{"compound": "Cs3Hg2NiF9", "space_group": "P-3m1, trigonal", "method": "r²SCAN+U", "Cs 5p PDOS per atom integrated over occupied states": 6.0, "occupied Cs 5p band center relative to the valence band maximum [eV]": -5.77, "Hg 5d PDOS per atom integrated over occupied states": 9.9, "occupied Hg 5d band center relative to the valence band maximum [eV]": -4.55, "Ni 3d PDOS per atom integrated over occupied states": 8.1, "occupied Ni 3d band center relative to the valence band maximum [eV]": -1.99}